Computed values

* a free-standing (111) film of 5 cation layers cut from monoclinic (P21/c) ZrO2, with 3 H2O taken up on each face per 49 Å² cell: r2SCAN+rVV10 (remark: not checked against measurements; sensitive to the arrangement of H; the k-mesh can miss a band edge) χ (bulk CBM, two-surface average) 2.59 eV
* isolated slab with 8 metal-atom layers built from bulk ferroelectric Pca21 HfO2 in the (001) orientation, polarization along c, 1 OH⁻ adsorbed on the positive surface and 1 H⁺ on the negative surface per 26 Å² cell: r2SCAN+rVV10 (remark: not checked against measurements; sensitive to the arrangement of H; the k-mesh can miss a band edge) depth of the bulk conduction band minimum below the vacuum level of the positive polar face 1.98 eV, depth of the bulk conduction band minimum below the vacuum level of the negative polar face 1.69 eV
* isolated slab with 8 metal-atom layers built from bulk ferroelectric Pca21 Hf0.5Zr0.5O2 in the (101) orientation, polar c axis, layer-by-layer Hf/Zr ordering, 5 adsorbed H2O per face per 37 Å² surface unit cell: r2SCAN+rVV10 (remark: not checked against measurements; some molecules are loosely bound and turn easily; sensitive to the arrangement of H; the k-mesh can miss a band edge) depth of the bulk conduction band minimum below the vacuum level of the positive polar face 0.12 eV, depth of the bulk conduction band minimum below the vacuum level of the negative polar face 3.84 eV